Simulation summary

Q: What does r²SCAN give for MoP2 (C2/m, no. 12)?
A: The ⟨d_NN⟩ (Mo site, 8-fold coordination) is 2.525 Å.